First-principles data

trigonal LaAlWO6(11-20) surface in P312, slab thickness = 5.1 Å
functional: HISS+SOC
remark: doubtful: it includes the strain energy of another functional's geometry
surface formation energy: 1.0 J m-2

monoclinic TaAu5(100) surface in C2/m, slab thickness = 11.9 Å
functional: HSE06
remark: doubtful: it includes the strain energy of another functional's geometry
surface formation energy: 0.9 J m-2

trigonal RhGe4(10-10) surface in P3121, slab thickness = 14.3 Å
functional: PBEsol
surface formation energy: 1.2 J m-2

orthorhombic Hf2ZnC(001) surface in Cmcm, slab thickness = 6.7 Å
functional: PBEsol
surface formation energy: 1.9 J m-2

tetragonal ordered Ta0.5Nb0.5Mo(110) surface in P4/mmm, slab thickness = 6.8 Å
functional: HSEsol+SOC
remark: doubtful: it includes the strain energy of another functional's geometry
surface formation energy: 3.3 J m-2

hexagonal Sc2HfB6(10-10) surface in P6/mmm, slab thickness = 18.8 Å
functional: WC
remark: doubtful: it includes the strain energy of another functional's geometry
surface formation energy: 3.4 J m-2

rhombohedral ordered Cd0.4Zn0.6Se(11-20) surface in R3m, slab thickness = 6.1 Å
functional: PBEsol
surface formation energy: 0.4 J m-2

trigonal BaYPd2Ga2(11-20) surface in P-3m1, slab thickness = 9.0 Å
functional: r²SCAN
surface formation energy: 1.0 J m-2